Calculated properties

| Formula | Symmetry | System | Functional | Remark | Result |
|---|---|---|---|---|---|
| Mg | P63/mmc, #194 | cleavage fracture on (10-10) planes, bulk interplanar distance at the cut d = 1.83 Å | PBEsol on rescaled r2SCAN geometries | not checked against measurements | relaxed work of separation (both faces together, in the 1×1 cell) 1.418 J/m²; rigid work of separation (both faces together, unrelaxed) 1.437 J/m²; peak traction (in rigid separation, estimated at r2SCAN's peak opening) 7.44 GPa |
| Ru | P63/mmc | cleavage through a sheet of Au on Ru sites in the (0001) plane, 3.95 Au per nm² or 1 per 4 primitive cells of the plane, neutral cell, cut between atomic planes 2.13 Å apart | r2SCAN+rVV10 on r2SCAN geometries | not checked against measurements | relaxed work of separation (both faces together) 5.45 J/m² |
| Mo | Im-3m | cleavage through a sheet of Zr on Mo sites in the (100) plane, 2.52 Zr per nm² or 1 per 4 primitive cells of the plane, neutral cell, cut between atomic planes 1.58 Å apart | DFT (r2SCAN) | not checked against measurements; r2SCAN probably overstates the clean faces' magnetism | relaxed work of separation (both faces together) 6.35 J/m² |
| NiSi2 | Fm-3m, #225 | cleavage fracture on (100) planes, fluorite structure, stepped cleavage in a 5.38 Å × 5.38 Å in-plane supercell | PBEsol on rescaled r2SCAN geometries | not checked against measurements | relaxed work of separation (both faces together, for the lowest structure found in r2SCAN) 3.17 J/m² |
| SnS2 | P-3m1, #164 | cleavage fracture on (10-10) planes, 1T, interplanar spacing at the cut 1.06 Å, S outermost on both halves | optB88-vdW on rescaled r2SCAN+rVV10 geometries | not checked against measurements | relaxed work of separation (both faces together, in the 1×1 cell) 1.069 J/m²; rigid work of separation (both faces together, unrelaxed) 1.549 J/m²; peak traction (in rigid separation, estimated at r2SCAN+rVV10's peak opening) 10.4 GPa |
| Rh | Fm-3m, #225 | brittle cleavage along a (111) sheet of Ir solutes occupying Rh lattice sites, 4.0 Ir atoms/nm² (1 per 4 primitive surface cells), charge-neutral supercell, cleaved between atomic layers 2.19 Å apart | RPBE on rescaled r2SCAN geometries | not checked against measurements | relaxed work of separation (both faces together) 3.73 J/m² |
| MoP | P-6m2, #187 | cleavage fracture on (10-10) planes, WC-type, cleaved between atomic layers 1.87 Å apart to give P- and Mo-terminated surfaces | RPBE on rescaled r2SCAN geometries | not checked against measurements; may be of another magnetic state | relaxed work of separation (both faces together, in the 1×1 cell) 3.44 J/m²; rigid work of separation (both faces together, unrelaxed) 4.39 J/m²; peak traction (in rigid separation, estimated at r2SCAN's peak opening) 35.3 GPa |
| Mo2C | Pbcn, #60 | cleavage fracture on (100) planes, isotypic with ζ-Fe2N, a < c < b, cut through a layer rather than between layers, C topmost on both sides | DFT (r2SCAN) | not checked against measurements | relaxed work of separation (both faces together, in the 1×1 cell) 6.23 J/m² |
| Co | P63/mmc, #194 | brittle cleavage along a (0001) sheet of Hf solutes occupying Co lattice sites, 4.78 Hf atoms/nm² (1 per 4 primitive surface cells), charge-neutral supercell, cleaved between atomic layers 1.98 Å apart | r2SCAN on rescaled PBEsol geometries | not checked against measurements | relaxed work of separation (both faces together) 3.84 J/m² |
| AuSn | P63/mmc, #194 | cleavage fracture on (10-10) planes, NiAs-type structure, cleaved across a 1.26 Å interplanar gap, Sn-terminated on both faces | PBEsol on rescaled r2SCAN geometries | not checked against measurements | relaxed work of separation (both faces together, in the 1×1 cell) 1.394 J/m²; rigid work of separation (both faces together, unrelaxed) 1.459 J/m²; peak traction (in rigid separation, estimated at r2SCAN's peak opening) 9.71 GPa |
| HfB2 | P6/mmm | cleavage on the (10-10) plane, AlB2-type structure, with a stepped cut in a cell of 4.69 × 4.69 Å at 96° | DFT (r2SCAN) | not checked against measurements; r2SCAN probably overstates the clean faces' magnetism | relaxed work of separation (both faces together, for the lowest structure found in r2SCAN) 7.56 J/m² |
| BaTiO3 | P4mm, #99 | cleavage fracture on (110) planes, tetragonal perovskite structure, a cut that shares one atomic plane's atoms between the two sides, with O outermost on both sides, reconstructed in a cell of 6.96 × 6.96 Å at 107° | r2SCAN+rVV10 on r2SCAN geometries | not checked against measurements; in r2SCAN the structure is unstable, or nearly so, even before it's strained; may depend on the slab's thickness | relaxed work of separation (both faces together, for the lowest structure found in r2SCAN) 2.79 J/m² |
| GaP | F-43m | cleavage on the (111) plane, cut between atomic planes 2.36 Å apart, with Ga outermost on one side and P on the other | HSE06 on r2SCAN geometries | not checked against measurements; may depend on the slab's thickness | relaxed work of separation (both faces together, in the 1×1 cell) 3.35 J/m² |
| Ir | Fm-3m | cleavage through a sheet of Rh on Ir sites in the (111) plane, 3.91 Rh per nm² or 1 per 4 primitive cells of the plane, neutral cell, cut between atomic planes 2.22 Å apart | RPBE on rescaled r2SCAN geometries | not checked against measurements | relaxed work of separation (both faces together) 4.13 J/m² |
| C | P63/mmc, #194 | cleavage fracture on (11-20) planes, graphite-like lattice, initial interplanar distance 1.23 Å across the cleavage plane | r2SCAN+rVV10 | not checked against measurements; may depend on the slab's thickness; the clean faces are a reconstruction, which may need heat to form | relaxed work of separation (both faces together, in the 1×1 cell) 7.07 J/m² |
| Sc | P63/mmc, #194 | cleavage fracture on (01-12) planes, bulk interplanar distance at the cut d = 1.29 Å | r2SCAN+rVV10 on r2SCAN geometries | not checked against measurements | relaxed work of separation (both faces together, in the 1×1 cell) 2.87 J/m²; rigid work of separation (both faces together, unrelaxed) 3.03 J/m²; peak traction (in rigid separation, estimated at r2SCAN's peak opening) 12.0 GPa |
| Ti2AlC | P63/mmc | cleavage on the (0001) plane, MAX-phase structure, cut between atomic planes 2.28 Å apart, with Ti outermost on one side and Al on the other | RPBE on rescaled r2SCAN geometries | not checked against measurements | relaxed work of separation (both faces together, in the 1×1 cell) 3.50 J/m²; rigid work of separation (both faces together, unrelaxed) 3.52 J/m²; peak traction (in rigid separation, estimated at r2SCAN's peak opening) 23.6 GPa |
| Cu | Fm-3m, #225 | brittle cleavage along a (100) sheet of Cd solutes occupying Cu lattice sites, 3.92 Cd atoms/nm² (1 per 4 primitive surface cells), charge-neutral supercell, cleaved between atomic layers 1.79 Å apart | r2SCAN+rVV10 on r2SCAN geometries | not checked against measurements | relaxed work of separation (both faces together) 3.39 J/m² |
| CuAl2 | I4/mcm, #140 | cleavage fracture on (101) planes, C16 structure, cleaved between layers 1.20 Å apart, both surfaces Al-terminated | RPBE on rescaled r2SCAN geometries | not checked against measurements | relaxed work of separation (both faces together, in the 1×1 cell) 1.992 J/m²; rigid work of separation (both faces together, unrelaxed) 2.09 J/m²; peak traction (in rigid separation, estimated at r2SCAN's peak opening) 14.1 GPa |
| Ni3Si | Pm-3m | cleavage on the (111) plane, L12 structure, cut between atomic planes 2.00 Å apart, with Ni and Si outermost on both sides | RPBE on rescaled r2SCAN geometries | not checked against measurements; may be of another magnetic state | relaxed work of separation (both faces together, in the 1×1 cell) 3.42 J/m²; rigid work of separation (both faces together, unrelaxed) 3.44 J/m²; peak traction (in rigid separation, estimated at r2SCAN's peak opening) 27.5 GPa |
| GaSe | P63/mmc, #194 | cleavage fracture on (0001) planes, β-GaS-type, cleavage through a 3.31 Å gap between atomic layers, both surfaces Se-terminated | optB88-vdW on rescaled r2SCAN+rVV10 geometries | not checked against measurements | relaxed work of separation (both faces together, in the 1×1 cell) 0.276 J/m²; rigid work of separation (both faces together, unrelaxed) 0.276 J/m²; peak traction (in rigid separation, estimated at r2SCAN+rVV10's peak opening) 1.03 GPa |
| TiO2 | I41/amd | cleavage on the (001) plane, anatase structure, cut between atomic planes 1.58 Å apart, with O outermost on both sides | PBEsol on rescaled r2SCAN geometries | not checked against measurements | relaxed work of separation (both faces together, in the 1×1 cell) 2.18 J/m²; rigid work of separation (both faces together, unrelaxed) 2.49 J/m²; peak traction (in rigid separation, estimated at r2SCAN's peak opening) 24.2 GPa |
| CdS | F-43m, #216 | cleavage fracture on (111) planes, fracture surfaces ending in Cd and S layers respectively, originally 2.54 Å apart | HSE06 on r2SCAN geometries | not checked against measurements; may depend on the slab's thickness | relaxed work of separation (both faces together, in the 1×1 cell) 2.36 J/m² |
| CuAu | P4/mmm | cleavage on the (111) plane, L10 structure, cut between atomic planes 2.23 Å apart, with Cu and Au outermost on both sides | PBEsol on rescaled r2SCAN geometries | not checked against measurements | relaxed work of separation (both faces together, in the 1×1 cell) 2.47 J/m²; rigid work of separation (both faces together, unrelaxed) 2.51 J/m²; peak traction (in rigid separation, estimated at r2SCAN's peak opening) 19.0 GPa |
| SiC | P63mc, #186 | cleavage fracture on (10-10) planes, wurtzite phase, interplanar distance 1.77 Å at the cut, each surface terminated by Si and C | DFT (r2SCAN) | not checked against measurements | relaxed work of separation (both faces together, in the 1×1 cell) 5.23 J/m²; rigid work of separation (both faces together, unrelaxed) 6.73 J/m²; peak traction (in rigid separation) 54.7 GPa; opening at the peak traction 0.52 Å; rigid work of separation per broken bond 3.26 eV |